crystal & symmetry & functional & cell volume per atom [Å3/atom] \\
\hline
MgFe7Sc15InS32 & No. 160 & r²SCAN & 20.8 \\